DFT results

Mo [Im-3m], I trapped at a vacancy, vacancies in equilibrium, under 1 bar each of HI and H2, if no compound forms by r²SCAN (remark: not checked against measurements) → base-10 logarithm of the solid solubility of iodine at 100 °C in atoms per matrix atom -55.2, base-10 logarithm of the solid solubility of iodine at 400 °C in atoms per matrix atom -33.0, base-10 logarithm of the solid solubility of iodine at 800 °C in atoms per matrix atom -22.6